crystal, space group, method, result
tetragonal B2CrV2, P4/mbm, r2SCAN + spin-orbit coupling, V orbital moment for magnetization along the c axis -0.004 Bohr magnetons; orbital magnetic moment of vanadium with spins along the a axis -0.004 Bohr magnetons
NaPaOS2, Cmcm, r2SCAN, S quadrupolar coupling constant C_Q (absolute value) 2.69 MHz; highest S NQR frequency 1.38 MHz